Calculated properties

r2SCAN+rVV10 predicts that initially bare Si(100), with buckled dimers (p(2×2)), after adsorbing 8.5 H per nm² (1.18 nm² cell) (remark: a rebuilt layer, which a real surface needn't reach; this method missed its lab check on level shifts) has an Ev of the slab relative to E_vac of -5.24 eV and a LUMO level of the slab relative to vacuum of -3.75 eV. r2SCAN+rVV10 predicts that the etch step (*O)SiF3 + FNO(g) → *ONO + SiF4(g) (FNO breaking the last Si-O back bond; once the site has reacted with 2 HF) on α-cristobalite SiO₂(101) surface with a coverage of 4.9 F/nm² (simulation box with 1.63 nm² in-plane area) has an E_HOMO (slab, before reaction, vs. vacuum) of -9.17 eV, a vacuum-aligned LUMO level of the starting slab of -2.26 eV, an E_HOMO − E_vac of the slab (after the step, any gaseous product desorbed) of -8.68 eV and an E_LUMO of the reacted slab (E_vac = 0, any gas product removed) of -5.28 eV.